Simulation summary

Crystal	Case	Functional	Remark	Stable charge with the Fermi level at the VBM of GaN [e]	Stable charge with the Fermi level at the CBM of GaN [e]
N at the O site near the GaN(0001) interface with Al2SiO5 on top	0.8 Å into the amorphous Al2SiO5 from interface 1, the Ga face, (0001), of GaN against Al2SiO5, at a site bonded to 2 Al + 1 Ga	TASK	one site in one model; shallow levels aren't counted	2	-1